Computed values

We ran GGA-PBEsol on SnSiC2 (#8) and found that its E_form is 0.3 eV/atom.
We ran PET-OMAD-S (machine-learned potential) on VW2 (#69) and found that its E_form is -0.1 eV/atom.
When antifluorite Li2S (Fm-3m) is calculated with GGA-PBEsol, the E_form is -1.4 eV/atom. When Li2S (Fm-3m) is measured, the formation enthalpy is -441.4 kJ/mol (298.15 K).
We ran LDA on Ga5Al3N3Sb4As (P3m1) and found that its E_form is 0.0 eV/atom.
When an ultrathin sheet of BiSbOS2 is calculated with r²SCAN, the E_form is -0.7 eV/atom.
We ran SevenNet-0+D3(BJ) (machine-learned potential) on SbNbN2Cl2 (R3m) and found that its E_form is -0.7 eV/atom.
We ran SevenNet-0 (machine-learned potential) on Hf3ZrN4 (#221) and found that its E_form is -1.8 eV/atom.
We ran GGA-PBE on SnPbSi4Ge6 (Cm) and found that its E_form is 0.1 eV/atom.
We ran r2SCAN+rVV10 on PdPtGe2 (#31) (remark: doubtful: it includes the strain energy of another functional's geometry) and found that its E_form is -0.5 eV/atom.
When LiAgS (#139) is calculated with r²SCAN, the E_form is -0.8 eV/atom.
When an ultrathin sheet of antimony telluride (Sb2Te3) is calculated with PET-MAD-S 1.6 (machine-learned potential), the E_form is -0.1 eV/atom.
When InGaN2 (#166) is calculated with LDA (remark: doubtful: it includes the strain energy of another functional's geometry), the E_form is -0.1 eV/atom.
When Sn2SSe (P21/m) is calculated with LAK (remark: doubtful: it includes the strain energy of another functional's geometry), the E_form is -0.4 eV/atom.
We ran MACE-MPA-0 (machine-learned potential) on NiRu2Al3 (#164) and found that its E_form is -0.7 eV/atom.
We ran SevenNet-l3i5 (machine-learned potential) on Ga3Al3As5P (Cm) and found that its E_form is -0.4 eV/atom.
When In4TeSeS2 (#8) is calculated with PET-OMAD-S+D3(BJ) (machine-learned potential), the E_form is -0.4 eV/atom.